According to HSE06 with independent particles, AgMgGaSe₃ (C222₁) (wavelength: 520) has an electronic dielectric constant ε∞ (HSE06, IPA) of 5.66.